## trirutile magnesium antimonate
r²SCAN results
incompressibility: 187 GPa

## Bi8VSb7O32 (space group P-1)
r²SCAN results
electronic part of the relative permittivity at the r²SCAN level: 5.46